{"compound": "Cu2O7Sr4", "space_group": "P2_1/c", "system": "at 300 K", "method": "r2SCAN", "lattice thermal conductivity (a) [W/(m K)]": 4.5, "lattice thermal conductivity (b) [W/(m K)]": 3.5, "lattice thermal conductivity (c) [W/(m K)]": 3.8}
{"compound": "AsCuSe", "space_group": "Pbcn", "system": "at 300 K", "method": "r2SCAN", "lattice thermal conductivity [W/(m K)]": 3.7, "isotopically pure lattice thermal conductivity [W/(m K)]": 3.7, "lattice thermal conductivity in 100 nm grains [W/(m K)]": 2.1, "lattice thermal diffusivity [mm²/s]": 2.0, "isochoric heat capacity [MJ/(m³ K)]": 1.84, "heat capacity weighted anharmonic linewidth percent of frequency": 1.9}
{"compound": "MgRb6S4", "space_group": "P6_3mc", "system": "at 300 K", "method": "r2SCAN+rVV10", "lattice thermal conductivity (a) [W/(m K)]": 0.90, "lattice thermal conductivity (b) [W/(m K)]": 0.90, "lattice thermal conductivity (c) [W/(m K)]": 0.94}
{"compound": "Bi2MgPt2Zr", "space_group": "I-42d", "system": "at 600 K", "method": "r2SCAN", "remark": "metallic, and in good metals electrons carry most of the heat; the lattice part leaves out scattering by electrons, so may be too high", "lattice thermal conductivity (a) [W/(m K)]": 2.3, "lattice thermal conductivity (b) [W/(m K)]": 2.3, "lattice thermal conductivity (c) [W/(m K)]": 2.2}
{"compound": "AgAsSeO6", "space_group": "P312", "system": "at 600 K", "method": "r2SCAN", "lattice thermal conductivity [W/(m K)]": 3.0, "isotopically pure lattice thermal conductivity [W/(m K)]": 3.0, "lattice thermal conductivity in 100 nm grains [W/(m K)]": 2.9, "lattice thermal diffusivity [mm²/s]": 0.97, "isochoric heat capacity [MJ/(m³ K)]": 3.13, "heat capacity weighted anharmonic linewidth percent of frequency": 3.3}
{"compound": "scheelite-type F4LiSc", "system": "at 600 K", "method": "r2SCAN", "lattice thermal conductivity [W/(m K)]": 3.0, "isotopically pure lattice thermal conductivity [W/(m K)]": 3.0, "lattice thermal conductivity in 100 nm grains [W/(m K)]": 2.8, "lattice thermal diffusivity [mm²/s]": 0.80, "isochoric heat capacity [MJ/(m³ K)]": 3.78, "heat capacity weighted anharmonic linewidth percent of frequency": 7.9}
{"compound": "Na2Cu2ZrS4", "space_group": "C2/m", "system": "at 300 K", "method": "r2SCAN", "lattice thermal conductivity (a) [W/(m K)]": 1.8, "lattice thermal conductivity (b) [W/(m K)]": 2.7, "lattice thermal conductivity (c) [W/(m K)]": 1.1}
{"compound": "celsian (Al2BaO8Si2)", "system": "at 300 K", "experiment": "thermal conductivity 1.42 W/(m K) (celsian, bulk average, natural mineral, from water-saturated powder, needle probe), thermal conductivity 3.25 W/(m K) (celsian, 298 K)", "method": "r2SCAN", "lattice thermal conductivity (a) [W/(m K)]": 2.2, "lattice thermal conductivity (b) [W/(m K)]": 1.6, "lattice thermal conductivity (c) [W/(m K)]": 2.0}